Simulation summary

Calculations on Sr₂ZnN₂(110)/CaZn₂P₂(0001) with r²SCAN+rVV10 yield a work of separation of 1.22 J/m², a shortest distance across of 2.02 Å and an interface dipole of -2.26 eV.

Calculations on the AgBr(100)/LaSF(001) heterojunction with r²SCAN+rVV10 with HSE06 band edges yield a valence offset (film less substrate) of 0.719 eV and a conduction offset (film less substrate) of 0.310 eV.

With r²SCAN+rVV10 with HSE06 band edges, we obtain for the LiCl(100)/hexagonal MoTe₂(0001) heterojunction a valence offset (film less substrate) of -2.64 eV and a conduction offset (film less substrate) of 4.04 eV.

Calculations on R-3m CdCl2(0001) on Fm-3m Tl2PtCl6(111) with r²SCAN+rVV10 yield a work of separation of 0.219 J/m², a shortest distance across of 3.33 Å and an interface dipole of -0.162 eV.